Computed values

At the r2SCAN level, Na4H2O2BrCl (Pm) shows a mean distance from Cl to its 7 nearest neighbours of 2.833 Å and a mean distance from Br to its 7 nearest neighbours of 2.884 Å.